Within r2SCAN with HSE06 band edges, Zn on Ga's site in Ga3O3(PO4) in R3m (remark: further charges may be stable) is found to have a full width at half maximum of the emission band at 300 K for electron capture at charge 0 of 0.73 eV.
Within HSE06 hybrid DFT, Ge on Te's site in BaGeTeO6 in P312 is found to have a (1-/0) level relative to the valence band maximum of 1.75 eV, a (1-/0) level's depth below the conduction band minimum of 3.28 eV, a (2-/1-) level relative to the valence band maximum of 2.37 eV and a (2-/1-) level's depth below the conduction band minimum of 2.65 eV.
Within r2SCAN meta-GGA, orthorhombic Lu2BaO4(001) surface in Pnma (terminated by O over BaO, from the bulk band edges) is found to have an electron affinity (EA) of 1.3 eV.
The Y–B complex (Y_Hf–B_Si) in zircon-type HfSiO4 was studied in HSE06 hybrid DFT, where its (1-/0) level relative to the valence band maximum equals 1.55 eV, its (1-/0) level's depth below the conduction band minimum equals 5.69 eV, its (2-/1-) level relative to the valence band maximum equals 1.61 eV and its (2-/1-) level's depth below the conduction band minimum equals 5.63 eV.